{"compound": "WMoO₆", "system": "2D form", "method": "PBE", "CBM effective mass [m_0]": 0.54}
{"compound": "Sb2Se3", "space_group": "Pnma", "system": "-2% biaxial strain in the (100) plane", "measured": "unstrained Sb2Se3 (Pnma): electron mass 2.2 m_e", "method": "PBE+D3(BJ)", "remark": "doubtful", "CBM effective mass [m_0]": 0.32}
{"compound": "Zn₃TeO₆ (zinc orthotellurate)", "space_group": "R3, No. 146", "system": "under biaxial strain of -2.4% in the (0001) plane", "method": "PBEsol", "CBM effective mass [m_0]": 0.23}
{"compound": "YScTaNbO₈", "space_group": "P2, No. 3", "system": "-3.6% strain along the [001] axis, no transverse cell relaxation", "method": "PBEsol", "CBM effective mass [m_0]": 2.29}
{"compound": "SnGeTi₂O₈", "space_group": "P3, No. 143", "method": "r2SCAN", "remark": "doubtful", "CBM effective mass [m_0]": 1.71}
{"compound": "Sc₅Al₃N₈", "space_group": "P3m1, No. 156", "method": "PBE", "CBM effective mass [m_0]": 0.36}
{"compound": "Ag₆AsPS₆", "space_group": "R3, No. 146", "system": "+2.4% strain along the [0001] axis, no transverse cell relaxation", "method": "PBEsol", "CBM effective mass [m_0]": 0.46}
{"compound": "HfZr₂O₆", "space_group": "C2, No. 5", "method": "PBEsol", "CBM effective mass [m_0]": 0.63}
{"compound": "chalcopyrite cadmium germanium phosphide", "method": "r²SCAN+rVV10", "CBM effective mass [m_0]": 0.10}
{"compound": "SnSi₇C₈", "space_group": "Cm, No. 8", "method": "r2SCAN", "remark": "doubtful", "CBM effective mass [m_0]": 0.36}
{"compound": "Ga₅P₂As₂Sb", "space_group": "Cm, No. 8", "system": "under biaxial strain of +2% in the (001) plane", "method": "PBEsol", "CBM effective mass [m_0]": 0.04}
{"compound": "fluorite titania", "space_group": "Fm3̄m, No. 225", "measured": "TiO2 (anatase, I41/amd): electron mass 1 m_e (approximate)", "method": "PBE", "CBM effective mass [m_0]": 0.75}